Simulation summary

Compound; System; Method; Remark; C_Q(¹¹⁵In) [MHz]
InGaZnO₄ (amorphous, low density, 5.24 g/cm³); In atom (bonded to 5 O at 2.00 to 2.65 Å), melt-quench model no. 8, without defects; HSE06 on r²SCAN geometries; "such values missed their lab check, which had only other elements; a learned potential made the glass"; -366